Calculated properties

We ran r²SCAN on Cr₃C₂ [Pnma, no. 62] and found that its imaginary part of the dielectric constant due to interband transitions at 3 eV is 22 and its imaginary part of the dielectric constant due to interband transitions at 5 eV is 12.